DFT results

[HSE06 hybrid DFT] hexagonal BN, substitutional oxygen on the nitrogen site next to a vacant boron site, at the measured lattice, charge -1, spin 1/2, about C2v symmetry, nucleus: N with 2 B at 1.39 to 1.40 Å, with the most spin, mean of 2 alike: integrated p spin density inside the atomic PAW sphere = 0.316 electrons
[HSE06 hybrid DFT] monoclinic HfO2, substitutional calcium on the hafnium site next to substitutional sulfur on the oxygen site, charge +1, spin 1/2, on the O site with 3 Hf at a mean 2.08 Å, about C1 symmetry, nucleus: O with 1 S at 2.09 Å and 3 Hf at 2.15 to 2.20 Å, 2.09 Å from the atom with the most spin (remark: this charge is never the stable one): integrated p spin density inside the atomic PAW sphere = 0.202 electrons
[HSE06 hybrid DFT] rutile TiO2, substitutional manganese on the titanium site, charge 0, spin 3/2, about D2h symmetry, nucleus: O with 1 Mn at 1.93 Å and 2 Ti at 1.94 to 1.99 Å, 1.93 Å from the atom with the most spin, mean of 2 alike: integrated p spin density inside the atomic PAW sphere = -0.018 electrons
[HSE06 hybrid DFT] alpha-Al2O3 in R-3c, no. 167, substitutional zinc on the aluminum site next to an interstitial copper atom, charge +1, spin 1/2, about C1 symmetry, nucleus: O with 4 Al at 1.91 to 2.10 Å and 1 Cu at 1.97 Å, 1.97 Å from the atom with the most spin: integrated p spin density inside the atomic PAW sphere = 0.058 electrons
[HSE06 hybrid DFT] monoclinic ZrO2, substitutional magnesium on the zirconium site next to a vacant oxygen site, charge +1, spin 1/2, on the O site with 3 Zr at a mean 2.09 Å, about C1 symmetry, nucleus: O with 1 Mg at 2.19 Å and 2 Zr at 2.21 to 2.31 Å, with the most spin (remark: this charge is never the stable one): integrated p spin density inside the atomic PAW sphere = 0.675 electrons
[HSE06 hybrid DFT] w-AlN, substitutional oxygen on the nitrogen site next to substitutional sulfur on the nitrogen site, charge +1, spin 1/2, about C1 symmetry, nucleus: N with 4 Al at 1.86 to 1.90 Å, 1.86 Å from the atom with the most spin (remark: this charge is never the stable one): integrated p spin density inside the atomic PAW sphere = 0.029 electrons
[HSE06 hybrid DFT] bixbyite In2O3, substitutional palladium on the indium site, charge 0, spin 1/2, on the In site with 6 O at a mean 2.18 Å, about Ci symmetry, nucleus: O with 1 Pd at 2.06 Å and 3 In at 2.17 to 2.24 Å, 2.06 Å from the atom with the most spin, mean of 2 alike: integrated p spin density inside the atomic PAW sphere = 0.013 electrons
[HSE06 hybrid DFT] wurtzite GaN in P63mc, interstitial Ag, charge +2, spin 1/2, about Cs symmetry, nucleus: N with 3 Ga at 1.90 to 2.01 Å and 1 Ag at 2.07 Å, with the most spin: integrated p spin density inside the atomic PAW sphere = 0.419 electrons
[HSE06 hybrid DFT] Si2N2O in Cmc21, F on O's site next to O on N's site, charge +1, spin 1/2, about C1 symmetry, nucleus: N with 3 Si at 1.70 to 1.74 Å, 3.16 Å from the atom with the most spin (remark: this charge is never the stable one): integrated p spin density inside the atomic PAW sphere = 0.003 electrons
[HSE06 hybrid DFT] low quartz (SiO2), substitutional magnesium on the silicon site next to substitutional magnesium on the silicon site, charge -1, spin 1/2, about C1 symmetry, nucleus: O with 1 O at 1.32 Å and 1 Si at 1.70 Å, 1.32 Å from the atom with the most spin: integrated p spin density inside the atomic PAW sphere = 0.211 electrons
[HSE06 hybrid DFT] ordered Hf0.5Zr0.5O2 in Pc, no. 7, substitutional gallium on the hafnium site next to substitutional nitrogen on the oxygen site, polar orthorhombic phase, Hf and Zr in alternate (001) planes, charge -1, spin 1/2, on the O site with 2 Hf and 1 Zr at a mean 2.11 Å, about C1 symmetry, nucleus: N with 1 Ga at 1.95 Å, 1 Hf at 2.22 Å and 1 Zr at 2.25 Å, part of the defect and with the most spin (remark: this charge is never the stable one): integrated p spin density inside the atomic PAW sphere = 0.546 electrons
[HSE06 hybrid DFT] beta-Ga2O3 in C2/m, K on Ga's site, charge +1, spin 3/2, on the Ga site with 4 O at a mean 1.84 Å, about C1 symmetry, nucleus: O with 2 Ga at 1.87 to 1.94 Å and 1 K at 2.35 Å, 3.84 Å from the atom with the most spin (remark: a lower, rearranged state exists): integrated p spin density inside the atomic PAW sphere = 0.613 electrons
[HSE06 hybrid DFT] hexagonal La2O3 in P-3m1, no. 164, substitutional germanium on the lanthanum site next to a vacant lanthanum site, charge -1, spin 1/2, about C1 symmetry, nucleus: O with 5 La at 2.59 to 2.88 Å and 3 O at 2.66 to 2.97 Å, with the most spin (remark: this charge is never the stable one): integrated p spin density inside the atomic PAW sphere = 0.676 electrons
[HSE06 hybrid DFT] HfSiO4 in I41/amd, La on Hf's site next to Si on Hf's site, charge -2, spin 1/2, about C1 symmetry, nucleus: O with 2 Si at 1.64 to 1.77 Å and 1 La at 2.41 Å, 1.77 Å from the atom with the most spin: integrated p spin density inside the atomic PAW sphere = 0.039 electrons